Computed values

ωB97M-V/C-PCM//B3LYP-D4 predicts that the aqueous cleavage of the Ge-Cl bond of Ge(OH)3-Cl by H2O2 (keeping its O-O bond) (3 further explicit waters, etchant at 1 mol/L, associative path) (remark: this method missed its lab check; the change with temperature is unreliable) has a log10 k (Eyring, per bond, k in s⁻¹, 80 °C, 1 M etchant) of 4.1. ωB97M-V/C-PCM//B3LYP-D4 predicts that Y-O bond breaking by F⁻(aq) in Y$_{2}$O$_{3}$ modeled as an Y(OH)$_{2}$(H$_{2}$O)-OY(OH)$_{2}$(H$_{2}$O) cluster (pathway with the entering group first bound to the metal, at 1 M etchant with 3 more explicit waters) (remark: this method missed its lab check; the change with temperature is unreliable; the metal has fewer neighbors than in many solids, so may react far more easily than its film; the metal may hold too few waters; ωB97M-V's barriers on metals are below measured ones; forms with a further bridge, which can be much lower, were left out) has a log10 k (Eyring, per bond, k in s⁻¹, 80 °C, 1 M etchant) of -2.5.